NiAs-type CrSb (space group P63/mmc), (10-10) surface, 6.8 Å film; WC; WF: 4.77 eV
TaWS4, S-site Cl (next to 1 Ta and 2 W) in a sheet, doped with 4.17% chlorine; PBE (remark: doubtful); WF: 5.75 eV
Cr3B4 (space group #71), (100) surface, 4.3 Å thick layer; r2SCAN (remark: doubtful); WF: 4.83 eV; vs lab value: Cr3B4 (Immm): work function 3.14 eV (298 K)
Cu, (111) surface, 10.3 Å thick layer; r2SCAN; WF: 4.89 eV; vs lab value: work function 4.94 eV (single crystal, (111) face, clean surface)
Ni2GeSi (space group Pmn21), (100) surface, 10.1 Å film; PBE; WF: 4.47 eV
Pt2Pd4GeSi2 (space group #38), (110) surface, 6.9 Å thick layer; PBE; WF: 4.71 eV
Mg3Sn (space group P63/mmc), (0001) surface, 5.2 Å film; LDA; WF: 3.58 eV
LiAg2Ga (space group #225), (110) surface, 6.6 Å thick layer; PBEsol; WF: 4.16 eV
SrCu2Sb2 (space group P4/nmm), (110) surface, 4.5 Å film; PBEsol; WF: 3.89 eV
α-MoSi2, (110) surface, 9.1 Å thick layer; AM05; WF: 4.18 eV; vs lab value: MoSi2 (I4/mmm): work function 4.73 eV
AuIn2Sn2 (space group #12), (001) surface, 6.4 Å thick layer; WC; WF: 4.24 eV
tapiolite FeTa2O6, (100) surface, 9.6 Å thick layer; AM05; WF: 4.96 eV
L10 MnGa (space group #123), (110) surface, 11.3 Å thick layer; LDA; WF: 4.76 eV
HfZr2TaS8, neutral Zr monovacancy (site 1 of 2) in a sheet, simulation box of 24 atoms; r2SCAN; WF: 6.82 eV
FePtNi (space group #156), (11-20) surface, 4.0 Å thick layer; r2SCAN; WF: 4.52 eV
L10 NiPt (space group P4/mmm), (110) surface, 3.8 Å film; PBE; WF: 5.41 eV
CoNiSi4 (space group #166), (11-20) surface, 7.6 Å thick layer; PBE; WF: 4.94 eV
alpha-Zr (space group P63/mmc), (10-11) surface, 12.1 Å film; PBE; WF: 3.86 eV; vs lab value: Zr (α, P63/mmc): work function 4.05 eV
WFeCo2P2 (space group #31), (100) surface, 3.6 Å thick layer; PBE; WF: 4.51 eV
PtGe2 (space group #58), (010) surface, 15.5 Å thick layer; PBEsol; WF: 4.62 eV
MnCo (space group #187), (11-20) surface, 4.9 Å thick layer; WC (remark: doubtful); WF: 4.28 eV
ZrSeTe (space group #156), sheet, 3-layer stack; PBEsol (remark: doubtful); WF: 5.06 eV
TaN, (10-10) film, about 8 Å thick, with tungsten in place of the outermost tantalum; PBEsol; WF: 4.60 eV
AgInSn (space group P3m1), (11-20) surface, 8.7 Å film; LDA; WF: 4.42 eV
BiSbSe3, neutral Sb monovacancy in a sheet, simulation box of 35 atoms; LDA; WF: 5.69 eV
NiCuAl2 (space group #8), (010) surface, 4.4 Å thick layer; BLYP; WF: 3.79 eV
HfZr2N3 (space group #164), (10-10) surface, 5.6 Å thick layer; PBEsol; WF: 3.81 eV
Hf2CSi (space group Imm2), (100) surface, 4.6 Å film; r2SCAN; WF: 3.97 eV
TiN, (110) surface, 10.4 Å thick layer; PBE; WF: 3.15 eV; vs lab value: TiN (Fm-3m): work function 4.6 eV
HfW2CrN2 (space group #99), (110) surface, 8.6 Å thick layer; PBEsol (remark: doubtful); WF: 3.83 eV
TiTaCoAl3 (space group #38), (010) surface, 5.5 Å thick layer; r2SCAN; WF: 4.30 eV
AlCu, (10-10) film, t_film ≈ 7 Å, surface ∥ parent {211}_cubic, outermost Cu → Ni; PBE; WF: 4.29 eV